Simulation summary

Hf3Ta2NbN6 (P3m1, #156), neutral Hf vacancy defect (VHf) (site 2 of 3), 48-atom cell | DFT-r2SCAN | mean radial displacement of the defect's first coordination shell (positive outward) 0.057 Å | largest displacement magnitude among host-lattice atoms 0.063 Å
Cu3Zn (C2/m, #12), neutral Cu vacancy defect (VCu) (site 3 of 3), 32-atom cell | DFT-r2SCAN | mean radial displacement of the defect's first coordination shell (positive outward) -0.026 Å | largest displacement magnitude among host-lattice atoms 0.074 Å
HfCoP (Pnma, #62), neutral Hf-on-Co antisite defect (HfCo), 24-atom cell | DFT-r2SCAN | mean radial displacement of the defect's first coordination shell (positive outward) 0.074 Å | largest displacement magnitude among host-lattice atoms 0.195 Å
Ca3Cu2Ni2As4 (P-3m1, #164), neutral Ni vacancy defect (VNi), 33-atom cell | DFT-r2SCAN | mean radial displacement of the defect's first coordination shell (positive outward) 0.025 Å | largest displacement magnitude among host-lattice atoms 0.187 Å
Pt5CdP (P4/mmm, #123), neutral Cd-on-P antisite defect (CdP), 28-atom cell | DFT-r2SCAN | mean radial displacement of the defect's first coordination shell (positive outward) 0.154 Å | largest displacement magnitude among host-lattice atoms 0.156 Å
Ta5AlSi2 (I4/mcm, #140), neutral Ta-on-Al antisite defect (TaAl), 32-atom cell | DFT-r2SCAN | mean radial displacement of the defect's first coordination shell (positive outward) 0.021 Å | largest displacement magnitude among host-lattice atoms 0.039 Å
TiNb2WAl12 (Cmm2, #35), neutral Nb-on-Al antisite defect (NbAl) (next to 8 Al, 3 Nb and 1 W), 48-atom cell | DFT-r2SCAN | mean radial displacement of the defect's first coordination shell (positive outward) 0.027 Å | largest displacement magnitude among host-lattice atoms 0.087 Å
CoAu2Cu3Sn6 (P3m1), neutral Cu vacancy (next to 1 Au, 1 Cu and 6 Sn), 36-atom cell | DFT-r2SCAN | mean radial displacement of the defect's first coordination shell (positive outward) -0.081 Å | largest displacement magnitude among host-lattice atoms 0.126 Å
PtZn3 (Pm-3m), neutral Zn vacancy, 32-atom cell | DFT-r2SCAN | mean radial displacement of the defect's first coordination shell (positive outward) -0.049 Å | largest displacement magnitude among host-lattice atoms 0.100 Å
Mg3Y3AuCu2 (P31m, #157), neutral Au-on-Cu antisite defect (AuCu), 27-atom cell | DFT-r2SCAN | mean radial displacement of the defect's first coordination shell (positive outward) 0.021 Å | largest displacement magnitude among host-lattice atoms 0.027 Å
SrAgIn2 (Cmcm, #63), neutral In-on-Ag antisite defect (InAg), 32-atom cell | DFT-r2SCAN | mean radial displacement of the defect's first coordination shell (positive outward) 0.097 Å | largest displacement magnitude among host-lattice atoms 0.145 Å
MoCoGa (I4mm), neutral Ga vacancy, 27-atom cell | DFT-PBEsol | mean radial displacement of the defect's first coordination shell (positive outward) -0.031 Å | largest displacement magnitude among host-lattice atoms 0.089 Å
Mg5Pd (P4/mmm), neutral Mg vacancy (site 2 of 3), 24-atom cell | DFT-r2SCAN | mean radial displacement of the defect's first coordination shell (positive outward) -0.063 Å | largest displacement magnitude among host-lattice atoms 0.193 Å
MgCr6P4 (P-6m2, #187), neutral P vacancy defect (VP) (9-fold site), 33-atom cell | DFT-PBEsol | mean radial displacement of the defect's first coordination shell (positive outward) -0.194 Å | largest displacement magnitude among host-lattice atoms 0.292 Å
Ag2HgSe2 (C2/m, #12), neutral Se vacancy defect (VSe), 35-atom cell | DFT-r2SCAN | mean radial displacement of the defect's first coordination shell (positive outward) -0.414 Å | largest displacement magnitude among host-lattice atoms 0.702 Å
Cd5S4Se (R-3m, #166), neutral Cd vacancy defect (VCd) (site 1 of 3), 30-atom cell | DFT-r2SCAN | mean radial displacement of the defect's first coordination shell (positive outward) 0.132 Å | largest displacement magnitude among host-lattice atoms 0.138 Å